HSE06 ΔSCF on r²SCAN geometries gives the O atom (of those within 4 Å) whose 1s level changes most at an O vacancy holding two H (charge 0) in amorphous In-Ga-Zn-O (In:Ga:Zn = 1:3:6) (remark: not checked against measurements; a learned potential made the glass; some sites include a lasting rearrangement of the glass) an average O 1s binding energy shift of 8 sites with respect to the O average in the defect-free film of 0.13 eV, an O 1s BE shift vs. the defect-free film's O mean (lowest of 8 sites) of -0.62 eV, an O 1s core-level shift (CLS) from the mean O 1s BE of the defect-free film, maximum across 8 sites of 0.67 eV and an intersite spread in the chemical shift of the O 1s photoelectron binding energy (1σ, 8 sites) of 0.45 eV. optB88-vdW//rev-vdW-DF2 predicts that adsorbed SiH3Cl on NiSi(111) (mixed Ni/Si termination, Ni precoverage 7.8 nm⁻²) (1.16 nm² cell) (remark: the same calculation in rev-vdW-DF2 missed its lab check on clean surfaces; an adsorbed state may be short-lived; it may split as it lands) has a surface binding energy of the adsorbate, Eb (negative if bound) of -1.33 eV.